Task: estimate the WC result for CsGaBr6 (space group P1) (remark: doubtful).
Answer: reciprocal of the direction-averaged inverse hole effective mass 1.983 m0

Q: What does TASK give for C$_4$H$_{10}$N$_4$Se$_2$ (space group #2) (at 4 GPa)?
A: The reciprocal of the direction-averaged inverse hole effective mass is 1.642 m0.

Task: estimate the PBEsol result for MgCd$_4$SeTe$_4$ (space group #160).
Answer: reciprocal of the direction-averaged inverse hole effective mass 0.190 m0

Q: What does LDA give for As4S3Te3 (space group Cm)?
A: The reciprocal of the direction-averaged inverse hole effective mass is 0.277 m0.

Q: What does HSE06+D3(BJ) give for C$_6$H$_2$B$_2$Cl$_2$Se$_4$ (space group #2) (-3% biaxial strain in the (001) plane, other dimensions held) (remark: doubtful)?
A: The reciprocal of the direction-averaged inverse hole effective mass is 2.147 m0.

Q: What does vdW-DF-cx give for LaYIn$_2$O$_6$ (space group #123) (remark: doubtful)?
A: The reciprocal of the direction-averaged inverse hole effective mass is 0.647 m0.

Q: What does revTPSS give for BaP3 (space group P21/c) (remark: doubtful)?
A: The reciprocal of the direction-averaged inverse hole effective mass is 0.756 m0.

Task: estimate the LDA result for MgNa$_2$SnSe$_4$ (space group #82).
Answer: reciprocal of the direction-averaged inverse hole effective mass 0.505 m0

Q: What does PBEsol give for strontium sulfite (SrSO$_3$) (space group #11)?
A: The reciprocal of the direction-averaged inverse hole effective mass is 2.182 m0.

Q: What does vdW-DF-cx give for Cs$_2$CaPbBr$_6$ (space group #225)?
A: The reciprocal of the direction-averaged inverse hole effective mass is 1.198 m0.

Task: estimate the r2SCAN result for NaInGeS$_4$ (space group #82).
Answer: reciprocal of the direction-averaged inverse hole effective mass 0.956 m0

Task: estimate the r2SCAN result for Cd$_3$Zn$_2$Te$_4$Se (space group #8).
Answer: reciprocal of the direction-averaged inverse hole effective mass 0.227 m0